First-principles data

When infinite-layer SrCuO2 in P4/mmm (+1.5% uniaxial strain along [001]) is calculated with PBEsol+DMFT, the long-time d-shell moment in the paramagnet (maximum over sites) is 0.163 Bohr magnetons, the largest equal-time local magnetic moment of any d shell is 0.750 Bohr magnetons and the mass enhancement m*/m is 1.601.